First-principles data

With a learned potential, we obtain for amorphous gallium-silicon-tellurium-selenium (6 at.% Ga, 17 at.% Si, 43.9 at.% Te and 33.1 at.% Se) a ρ of 4.377 g/cc, an atomic number density of 28.93 atoms/nm³ and an average coordination number of 2.534.